DFT results

Formula	Symmetry	Case	Method	Remark	Work function [eV]
Hf6C5O	C2/m	(010) surface, 9.8 Å film	r2SCAN+D3(BJ)-ATM	-	3.6
Ti2Pd2GaSb(110) surface	I-42d, tetragonal	film thickness 4.3 Å	N12	-	3.8
Sc3Ir2Ga4	-	(001)-oriented film, around 14 Å in thickness, indices relative to the ordered structure's axes, outermost Ga exchanged for Pb	r²SCAN	-	3.8
Ag4Cu3(100) surface	C2/m, monoclinic	film thickness 9.4 Å	GGA-PBEsol	-	4.5
Ba2IrO4	I4/mmm	(100) surface, 8.0 Å film	HSE	-	3.5
AgPS(100) surface	Pnma, orthorhombic	film thickness 5.9 Å	optB88-vdW	-	4.7
AgSn5	Cmmm	(100) surface, 7.5 Å film	GGA-PBEsol	-	4.0
Mn5ZnGa2	I4/mmm	(100) surface, 5.6 Å film	HSE12	doubtful	4.3
Hf3Pt2NiAl3(10-10) surface	P-62m, hexagonal	film thickness 12.2 Å	LDA	-	3.9
Zr3TiMo2N6(110) surface	C2/m, monoclinic	film thickness 8.9 Å	GGA-PBEsol	-	2.7
Ti3VC2N2(010) surface	Cm, monoclinic	film thickness 5.9 Å	HISS	-	3.7
Rb2CrCl4	I4/mmm	(100) surface, 9.9 Å film	vdW-DF-cx	-	3.2
RuCrO4	Cmmm	(010) surface, 9.6 Å film	r2SCAN+rVV10	doubtful	6.0
NbW3Mo6(010) surface	P21/m, monoclinic	film thickness 4.4 Å	HSE	-	4.5
Zr2Mo2C3(11-20) surface	R3m, rhombohedral	film thickness 7.9 Å	GGA-PBEsol	-	3.5
BaLaPd2Sb2(11-20) surface	P-3m1, trigonal	film thickness 9.1 Å	r2SCAN+SOC	-	3.5
AuCrTe2(11-20) surface	R-3m, rhombohedral	film thickness 7.9 Å	GGA-PBEsol	-	4.9
TaCo2Ni	-	(100) film, about 9 Å thick, with Ir for the outermost Co	HSE	doubtful	4.7
Nb7Mn6(10-11) surface	R-3m, rhombohedral	film thickness 4.2 Å	r²SCAN	-	4.0
Ti4FeZn(101) surface	P4/mmm, tetragonal	film thickness 11.3 Å	HSE	-	3.2
Y5PdIn4(101) surface	P4/mmm, tetragonal	film thickness 13.8 Å	r2SCAN+D3(BJ)	-	3.7
CaMg6Zn6(10-11) surface	P6/mmm, hexagonal	film thickness 4.2 Å	r2SCAN+D3(BJ)-ATM	-	3.7
TiV2WN2(010) surface	Imm2, orthorhombic	film thickness 8.4 Å	LDA	-	4.1
FePt2Ni6(001) surface	C2/m, monoclinic	film thickness 14.4 Å	GGA-PBEsol	-	5.1